DFT results

Ta2Cr2O11 [R-3m], sheet, 1 layer
functional: N12-SX
computed band gap: 3.28 eV

TiNb2N3 [P-6m2], P substituting for N (next to 6 Nb), 1 in 12
functional: r²SCAN+D3(BJ)-ATM+SOC
substitution energy: 3.20 eV

Zr2Ti4CrN7 [I4/mmm, no. 139]
functional: MACE-MPA-0 (machine-learned potential)
remark: not the ground state
formation energy: -1.52 eV per atom

tungsten diarsenide (WAs2) [C2/m, no. 12], substitutional vanadium on the W site, 1-in-12 replacement
functional: TM
density of states within about 0.4 eV of the Fermi level: 0.424 states/eV per atom

Zr3AlC2 MAX phase [P63/mmc], Mn substituting for Zr (6-fold site), 1 in 18
functional: PBEsol
substitution energy: 3.89 eV

Sr2FeAuO6 [R-3, no. 148]
functional: HSEsol
remark: not the ground state
net magnetic moment: 0.50 μB per atom

Pd3Zn2O8(110) surface [C2/m, no. 12], 10.0 Å thin film
functional: rev-vdW-DF2
remark: doubtful: it includes the strain energy of another functional's geometry
surface energy: 1.39 J/m²

ScInAl2N4 [R-3m, no. 166], substitutional O on the N site (O(N)) (site 1 of 5), 12.5% O-doped
functional: HSE06
computed widest gap near the Fermi level: 0.311 eV
computed gap between filled and empty levels: 0.000 eV

Al8C2S7O [Cm, no. 8]
functional: HSE06
mean distance from O to its 3 nearest neighbours: 1.893 Å
mean distance from S to its 3 nearest neighbours: 2.282 Å

Nb2Mo2CN3(110) surface [P2/m, no. 10], 10.2 Å thin film
functional: PET-MAD-S 1.6 (machine-learned potential)
surface energy: 2.07 J/m²

PbHf3O7 [P21/m]
functional: LAK
remark: doubtful: it includes the strain energy of another functional's geometry
formation energy: -3.48 eV per atom

CaPtP(11-20) surface [P-6m2, no. 187], 10.0 Å thin film
functional: r²SCAN+D3(BJ)+SOC
remark: doubtful
density of states within about 0.2 eV of the Fermi level: 0.383 states/eV per atom